Si$_7$C$_3$Ge$_4$ [R3m], P$_{Ge}$ (next to 4 Si), x_P = 25%
functional: GGA-PBEsol
a-axis length: 3.483 Å
c lattice constant: 63.68 Å
average distance from the impurity site to the 4 nearest atoms: 2.270 Å
volume change per atom: -3.737 %

AlGaIn2O6 [R3, #146], Cd dopant on an Al site, 1 out of 4
functional: GGA-PBE
a-axis length: 5.340 Å
c lattice constant: 14.13 Å
average distance from the impurity site to the 6 nearest atoms: 2.257 Å
volume change per atom: 3.246 %

TlGaSeTe [P3m1], sheet, 1 layer
functional: LDA
remark: doubtful
electron affinity (EA): 4.20 eV

Ni$_3$Co$_3$Sb$_2$ [P4mm]
functional: PET-OMat-S (machine-learned potential)
elastic stiffness constant C$_{44}$: 97.91 GPa

ZnMg$_5$O$_6$ [Cm], V$_{O}^{0}$ (site 2 of 6), 36-atom supercell, elemental reference states
functional: GGA-PBEsol
ΔE$_f$: 6.26 eV

ordered Sc$_{0.75}$Al$_{0.25}$N [Pmmm]
functional: AM05
formation enthalpy: -1.72 eV per atom

Ga$_2$InPAs$_2$ (11$\bar{2}$0) [P3m1], t$_{film}$ = 6.1 Å
functional: HSE06
computed E$_g$ (direct): 1.276 eV

Zn$_3$Be$_3$S$_4$Se$_2$ (010) [Cm], t$_{film}$ = 11.2 Å
functional: GGA-PBEsol
electron affinity (EA): 3.31 eV

HfO2 [Pca21], (100) surface, 7.8 Å film
functional: SCAN
remark: doubtful: it includes the strain energy of another functional's geometry
surface energy σ: 1.51 J m-2

NiZnRb$_2$Cl$_6$ [P$\bar{3}$m1]
functional: GGA-PBEsol
Voigt–Reuss–Hill shear modulus: 5.75 GPa
VRH-averaged elastic modulus E: 15.67 GPa
maximum zone-centre phonon frequency ω$_{max}$ of the modelled cell: 276.6 cm-1
largest local spin magnetic moment μ$_{spin}$: 1.416 Bohr magnetons
RbNiCl$_3$–RbZnCl$_3$ mixing energy (P63/mmc endmembers as reference): 1.396 meV/atom
Poisson's ratio ν$_H$ in the Hill approximation: 0.362

La$_2$SSe$_2$ [P$\bar{6}$m2]
functional: LDA+SOC
hole effective mass m$_h$* harmonically averaged over directions: 0.427 m_e

Al$_2$O$_3$ (11$\bar{2}$0) [R3m], t$_{film}$ = 6.0 Å
functional: r²SCAN
average nearest-neighbor distance ⟨d$_{NN}$⟩: 1.771 Å
film thickness (nucleus to nucleus): 4.947 Å
shortest interatomic distance: 1.679 Å